- Mn2O3F (Amm2, #38): r²SCAN+U formation energy -2.07 eV atom⁻¹
- C4H5N3 (C2/c): r²SCAN+rVV10 formation energy -0.04 eV atom⁻¹
- Rb3Mn2Br8 (R-3m): r²SCAN+U+rVV10 formation energy -1.45 eV atom⁻¹
- ZrS2 (P63/mmc, #194): r²SCAN+rVV10 formation energy -1.77 eV atom⁻¹; vs lab value: ZrS2 (P-3m1): formation enthalpy = -135.3 kcal/mol (298 K)
- MnSnTe2 (R-3m, #166): r²SCAN+rVV10 formation energy -0.37 eV atom⁻¹
- C6H18Cl2N18O4Zn (P3, #143): r²SCAN+rVV10 formation energy -0.08 eV atom⁻¹
- Hg5N4 (C2/m, #12): r²SCAN+rVV10 formation energy 0.12 eV atom⁻¹
- LaCe2I6 (P-1, #2): r²SCAN+rVV10 formation energy -1.55 eV atom⁻¹